When SbAl2PAs2 (No. 8) is calculated with DFT-PBE, the average of the 4 shortest interatomic distances from the Sb site is 2.772 Å.